{"formula": "atomic Ru adsorbed on Ru(0001) precovered with 5.9 CO per nm²", "case": "1.02 nm² surface supercell", "xc": "optB88-vdW//rev-vdW-DF2", "remark": "the same calculation in rev-vdW-DF2 missed its lab check on clean surfaces", "E_f vs. bulk Ru [eV]": 1.52, "ΔE_ads relative to the clean surface (positive = weaker adsorption) [eV]": 0.26}
{"formula": "MoH2Cp adsorbed on Mo(111)", "xc": "r2SCAN+rVV10//rev-vdW-DF2", "remark": "the same calculation in rev-vdW-DF2 missed its lab check", "formation energy referenced to solid Mo and gas-phase CH4 and H2 [eV]": 2.74}